First-principles data

MnNi2Co3 (space group C2/m) was studied in hybrid DFT (HSE06), where its net magnetic moment μ equals 1.80 Bohr magnetons per atom.

Within r²SCAN+D3(BJ), CaHgGe (space group P6$_{3}$/mmc) (remark: doubtful: it includes the strain energy of another functional's geometry) is found to have an enthalpy of formation of -0.53 eV/atom.

Zn2SiO4 (space group I-42d) (at 7.5 GPa) was studied in HSE06+BSE, where its index of refraction at 589 nm (excitons included) equals 1.847. In the lab, Zn2SiO4 (willemite) at ambient pressure shows a refractive index of 1.691 (natural mineral).

Within DFT (PBEsol), SnBi$_{2}$ZrO$_{6}$ (space group R3) ([0001], [1$\bar{1}$00] shear strain component = +1.5%) is found to have an E$_{strain}$ of 0.248 meV per atom and a τ of 0.349 GPa.

Co$_{3}$Cd$_{2}$ (space group P4/mmm) was studied in DFT (r2SCAN), where its average volume per atom equals 14.7 A^3/atom.

Within r²SCAN+rVV10, Zr$_{2}$S$_{2}$SeTe (space group Cm) is found to have a crystallographic density D$_{x}$ of 4.844 g/cm³, an average nearest-neighbour interatomic distance of 2.638 Å, a cell length a of 14.15 Å, a length of lattice vector b of 3.781 Å, a c-axis lattice parameter of 6.548 Å and a conventional unit cell angle β of 117.5 degrees.

Within optB86b-vdW, BiTe (space group P6$_{3}$/mmc) is found to have an electronic density of states near the Fermi level (within about 0.4 eV) of 0.642 states/eV per atom.

Within EAM (force field), CuCoPtPd (space group Pmmm) is found to have an average volume per atom of 12.9 A^3/atom.